Computed values

With r2SCAN, we obtain for AlZn2Zr2 [I4/mmm, no. 139] a magnetic moment per atom of 0.00 μB per atom.
With r2SCAN, we obtain for NbFeBa2O6 [Fm-3m, no. 225] a magnetic moment per atom of 0.00 μB per atom.
With r2SCAN, we obtain for Cd8CuAg16Si7O32 [P1, no. 1] (remark: the magnetic order is undecided) a magnetic moment per atom of 0.02 μB per atom.
With revTPSS, we obtain for MAX-phase GaMo2C a magnetic moment per atom of 0.00 μB per atom.
With r2SCAN, we obtain for ReBa2N3 [Cmce, no. 64] a magnetic moment per atom of 0.00 μB per atom.
With r2SCAN, we obtain for FeDy2C4 [Ibam, no. 72] (remark: 4f moments left out) a magnetic moment per atom of 0.00 μB per atom.
With r²SCAN+rVV10, we obtain for CdSbAs [P3m1] a magnetic moment per atom of 0.00 μB per atom.
Calculations on Tl2SbSe [P4/mmm, no. 123] with r²SCAN+rVV10 yield a magnetic moment per atom of 0.00 μB per atom.
Calculations on Ir4LuLa [F-43m, no. 216] with r2SCAN yield a magnetic moment per atom of 0.00 μB per atom.
Calculations on PbGd [P4/mmm, no. 123] with r2SCAN yield a magnetic moment per atom of 0.00 μB per atom.
With r2SCAN, we obtain for Bi12In3WO28 [P1] (remark: the magnetic order is undecided) a magnetic moment per atom of 0.02 μB per atom.
With r²SCAN+rVV10, we obtain for Gd(SH)S [R-3m] a magnetic moment per atom of 0.00 μB per atom.
With r²SCANh, we obtain for Bi16Mg7ScO48 [Fmmm] a magnetic moment per atom of 0.00 μB per atom.
With r2SCAN, we obtain for AuPd6V [P4/mmm, no. 123] a magnetic moment per atom of 0.00 μB per atom.
Calculations on Sc8Co2Ru [C2/m] with r²SCAN+rVV10 yield a magnetic moment per atom of 0.00 μB per atom.
With r2SCAN, we obtain for Sc3S4 [I4/mmm, no. 139] a magnetic moment per atom of 0.00 μB per atom.
With r²SCAN+rVV10, we obtain for KBa4O5 [Immm] (remark: the magnetic order is undecided) a magnetic moment per atom of 0.10 μB per atom.
Calculations on TaRuO4 [Cmmm, no. 65] with r2SCAN (remark: the magnetic order is undecided) yield a magnetic moment per atom of 0.17 μB per atom.
With r2SCAN, we obtain for Pb5MgTi2Nb2O15 [Cm] a magnetic moment per atom of 0.00 μB per atom.
Calculations on In3Ti2 [P4/m, no. 83] with PBEsol yield a magnetic moment per atom of 0.00 μB per atom.
With r2SCAN, we obtain for CuKO2 [Cmcm, no. 63] a magnetic moment per atom of 0.00 μB per atom.
With r2SCAN, we obtain for InPd2Ce [P6_3/mmc, no. 194] (remark: the magnetic order is undecided) a magnetic moment per atom of 0.27 μB per atom.
Calculations on Ru3Hf3SiP2 [P-62m, no. 189] with r2SCAN yield a magnetic moment per atom of 0.00 μB per atom.
Calculations on AgIn8 [I4/mmm] with PBEsol yield a magnetic moment per atom of 0.00 μB per atom.